With HSE06, we obtain for Al (aluminium) (at 5 GPa) a theoretical E_g of 0.00 eV. When Al (Fm-3m) at ambient pressure is measured, the band gap is 0 eV (a metal, no gap).

With PBEsol, we obtain for tetragonal Rh2BaSb2 in I4/mmm (on the lattice of BaRh2As2) a density of electronic states g(E) within roughly 0.2 eV on either side of the Fermi level of 0.471 states/eV per atom.

Calculations on monoclinic CrPdSe4 in P2/m with r2SCAN+rVV10 yield a ⟨d_NN⟩ (Se site, 3-fold coordination) of 2.510 Å.

Calculations on tetragonal HfZrO4 (hafnium zirconate) in I4_1/a with LDA (remark: doubtful: it includes the strain energy of another functional's geometry) yield an E_form of -3.90 eV per atom.

With LDA, we obtain for monoclinic In3ScCa2O8 in Cm (remark: doubtful: it includes the strain energy of another functional's geometry) an E_form of -2.71 eV per atom.

Calculations on rhombohedral FeMoV3Ti3 in R-3 with MACE-MPA-0 (machine-learned potential) (remark: doubtful: it relaxed to a cell whose proportions differ from the given one's by over 8%) yield an atomic volume of 14.3 Å³/atom.

With PBEsol, we obtain for delafossite CuGaO2 in R-3m an electron effective mass m* of 0.47 m0.

With r2SCAN+rVV10, we obtain for rhombohedral NiTi3Te6 in R-3 an E_form of -0.72 eV per atom.